Ga$_{2}$NP (P3m1, no. 156), (0001) in-plane biaxial strain of -1.5% by revPBE → theoretical electronic band gap 0.00 eV
Ni3Pb2S2 (R-3m), +2% biaxial strain in the (0001) plane, other dimensions held by GGA-PBEsol → strain energy per atom 5.883 meV atom⁻¹, average in-plane stress (tensile positive) 2.897 GPa
HfSi5Ge6 (P3m1) by GGA-PBEsol → ρ$_{calc}$ 4.659 g/cm^3, mean nearest-neighbour distance 2.422 Å, a 3.946 Å, lattice parameter c 19.95 Å, average of the 4 shortest interatomic distances from the Hf site 2.614 Å
barium hafnium titanium oxide (Ba$_{3}$HfTi$_{2}$O$_{9}$) (Amm2, no. 38), uniaxial strain ε = -1.2% along [001] by r²SCAN → longest Ti bond length in the first coordination shell 1.985 Å, mean transverse normal strain 0.213 %